- Ru3Ti2Sb2 [R3m], As_Sb defect (11-fold site), 1 of 14 replaced: PET-OMAD-S+D3(BJ) (machine-learned potential) substitutional energy 0.20 eV